## the reaction CH3CH2I* → C2H5* + I* on Rh(111) precovered with 5.0 I per nm², 1.01 nm² cell
rev-vdW-DF2 results
TS C···I distance (bond cleavage): 2.80 Å
ν_imag of the transition state (magnitude, slab frozen): 147 cm^-1
total net Bader charge of the adsorbed species in the TS geometry: 0.07 e
ZPE(TS) − ZPE(reactant state): -0.09 eV